Simulation summary

## GeSbSe3 (R3m), on the lattice of GeSbTe3
LDA results
density of states within about 0.2 eV of the Fermi level: 0.828 states/eV per atom

## monoclinic TaCoRh (C2/m, no. 12), -1.5% isotropic strain within the (001) plane
optB86b-vdW results
density of states within about 0.2 eV of the Fermi level: 0.755 states/eV per atom
energy relative to the unstrained cell: 8.741 meV/atom
mean in-plane stress, positive in tension: -6.864 GPa

## tetragonal YRu2GeSi (I4mm, no. 107), +3% biaxial (001) strain at constant perpendicular cell length
rMS-RPBEl results
remark: doubtful: the average over energy may be far from the value at the Fermi level itself, and can even change the other way
density of states within about 0.2 eV of the Fermi level: 0.465 states/eV per atom

## monoclinic Ru2Co2Ni (P2/m, no. 10), -3% biaxial (001) strain at constant perpendicular cell length
PBEsol results
density of states within about 0.2 eV of the Fermi level: 1.191 states/eV per atom
spin polarisation near the Fermi level: -23.55 %
largest spin moment on one atom: 1.690 μB
energy relative to the unstrained cell: 47.92 meV/atom
mean in-plane stress, positive in tension: -23.66 GPa

## rhombohedral ordered HfGa0.5Al1.5 (R-3m, no. 166)
PBEsol results
density of states within about 0.2 eV of the Fermi level: 0.347 states/eV per atom
shear modulus (Hill average): 95.65 GPa
Young's modulus (Hill average): 228.8 GPa
elastic constant C11: 251.1 GPa
elastic constant C12: 61.05 GPa
elastic constant C13: 63.34 GPa

## monoclinic WTiN (C2/m, no. 12)
PBEsol results
density of states within about 0.2 eV of the Fermi level: 0.641 states/eV per atom
Drude plasma energy (mean over directions): 3.385 eV
resistivity times mean free path, ρλ (mean over directions): 12.86 10⁻¹⁶ Ω m²

## orthorhombic Mn2RhB2 (Cmmm, no. 65), [010]–[001] shear strain: +3%
HSE06 results
density of states within about 0.2 eV of the Fermi level: 0.219 states/eV per atom
spin polarisation near the Fermi level: 36.17 %
largest spin moment on one atom: 3.768 μB
energy relative to the unstrained cell: 4.056 meV/atom
shear stress: 4.049 GPa

## NbTiPd2Cu2Al2 (P-4m2)
MS-PBEl results
density of states within about 0.2 eV of the Fermi level: 0.299 states/eV per atom

## epsilon-Hf3N2, 4.5 GPa
HSE06 results
density of states within about 0.2 eV of the Fermi level: 0.201 states/eV per atom

## monoclinic MgGa2 (C2/c, no. 15)
PBEsol results
density of states within about 0.2 eV of the Fermi level: 0.391 states/eV per atom
Drude plasma energy (mean over directions): 8.176 eV
resistivity times mean free path, ρλ (mean over directions): 8.495 10⁻¹⁶ Ω m²

## tetragonal MgHfAu4Zn2 (P4/mmm, no. 123)
HISS results
density of states within about 0.2 eV of the Fermi level: 0.286 states/eV per atom

## hexagonal Ti4SnN2O (P-6m2, no. 187)
OFR2 results
density of states within about 0.2 eV of the Fermi level: 0.533 states/eV per atom